Formula & Space group & Case & Functional & Remark & Result \\
\hline
beta-Si3N4 & P6_3/m & vacant Si site, most stable configuration of each charge state & DD-r²SCAN & not checked against measurements & transition level ε(-/0) measured from the VBM 1.82 eV; dε(0/-1)/dP, referenced to the VBM 1 meV/GPa; linear pressure coefficient of E_CBM − ε(0/-1) 13 meV/GPa \\
vacancy of W in free-standing monolayer WSe2 (2H) under 2% biaxial compression & - & - & r²SCAN+rVV10 & such values missed their lab check & transition level ε(0/+) measured from the VBM -0.01 eV; transition level ε(0/+) measured down from the CBM 1.77 eV; vacuum-aligned ε(+1/0) -5.27 eV; transition level ε(-/0) measured from the VBM 1.00 eV; transition level ε(-/0) measured down from the CBM 0.77 eV; vacuum-aligned ε(0/-1) -4.27 eV \\
zinc-blende GaAs & F-43m & interstitial Ta & DD-RSH-CAM & a lower state may be missing; spin-orbit coupling matters here, and is left out; less sure for a partly filled d or f shell; this method missed its lab check & transition level ε(+/2+) measured from the VBM 0.92 eV; transition level ε(+/2+) measured down from the CBM 0.66 eV; transition level ε(0/+) measured from the VBM 1.30 eV; transition level ε(0/+) measured down from the CBM 0.28 eV \\
C on B's site beside an adatom of H in free-standing monolayer h-BN & - & - & r²SCAN+rVV10 & the carrier is lower when delocalised; the same atoms are lower as another defect; one charge is never the lowest in HSE06 (negative U); such values missed their lab check & transition level ε(+/2+) measured from the VBM -0.98 eV; vacuum-aligned ε(+2/+1) -7.02 eV \\
sphalerite (ZnS) & - & N-on-S substitution, most stable configuration of each charge state & hybrid DFT (HSE06) & not checked against measurements & transition level ε(-/0) measured from the VBM 0.36 eV; dε(0/-1)/dP, referenced to the VBM -75 meV/GPa; linear pressure coefficient of E_CBM − ε(0/-1) 138 meV/GPa \\
Zr substituting for Mo adjacent to V_S in free-standing monolayer 2H-MoS2 & - & - & r²SCAN+rVV10 + SOC & such values missed their lab check & transition level ε(2-/-) measured from the VBM 1.66 eV; transition level ε(2-/-) measured down from the CBM 0.07 eV; vacuum-aligned ε(-1/-2) -4.46 eV \\
α-Al2O3 & R-3c & Ru on Al's site, net spin 0 μB at charge -1 and 1 μB at charge -2 & DFT (r2SCAN) & one charge is never the lowest (negative U); this method missed its lab check & transition level ε(2-/-) measured from the VBM 7.03 eV; transition level ε(2-/-) measured down from the CBM 0.12 eV \\
substitutional Hf on the Mo site in freestanding 2H-MoTe2 monolayer & - & - & dielectric-dependent range-separated hybrid r²SCAN & such values missed their lab check & transition level ε(2-/-) measured from the VBM 1.48 eV; transition level ε(2-/-) measured down from the CBM 0.43 eV; vacuum-aligned ε(-1/-2) -3.92 eV \\